First-principles data

Q: What does r2SCAN+U give for LiMoSb2O8 [Cmmm, No. 65]?
A: The average QTAIM charge of Li is 0.91 e, the average QTAIM charge of Mo is 2.74 e, the average QTAIM charge of Sb is 3.09 e and the average QTAIM charge of O is -1.23 e.

Task: estimate the r2SCAN+U result for orthorhombic gadolinium nickelate.
Answer: average QTAIM charge of Gd 2.18 e, average QTAIM charge of Ni 1.43 e and average QTAIM charge of O -1.20 e

Q: What does r²SCAN give for the lanthanum magnesium palladium antimonide LaMgPd4Sb2 [R-3m, No. 166]?
A: The average QTAIM charge of La is 1.60 e, the average QTAIM charge of Mg is 1.61 e, the average QTAIM charge of Pd is -0.78 e and the average QTAIM charge of Sb is -0.05 e.

Task: estimate the r²SCAN result for the barium rhodium sulfide Ba6Rh2S [R-3, No. 148].
Answer: average QTAIM charge of Ba 0.91 e, average QTAIM charge of Rh -1.81 e and average QTAIM charge of S -1.52 e